Simulation summary

amorphous InGaZnO4 (cooled at 3 K/ps), In atom (bonded to 6 O at 2.10 to 2.52 Å), defect-free, quenched sample 4 | HSE06 on r2SCAN geometries (remark: such values missed their lab check, which had only other elements; a learned potential made the glass) | quadrupole coupling C_Q of ¹¹⁵In: 244 MHz